Calculated properties

[r2SCAN meta-GGA] W (Pm-3n), A15 structure, in shear on (001) along [010], other stresses relaxed: distance between the W-W neighbours that the load stretches most (at 0% shear strain) = 2.823 Å, distance between the W-W neighbours that the load stretches most (at 1.4% shear strain) = 2.841 Å, distance between the W-W neighbours that the load stretches most (at 3.5% shear strain) = 2.868 Å, distance between the W-W neighbours that the load stretches most (at 7% shear strain) = 2.915 Å, distance between the W-W neighbours that the load stretches most (at 10.5% shear strain) = 2.963 Å, distance between the W-W neighbours that the load stretches most (at 14% shear strain) = 3.012 Å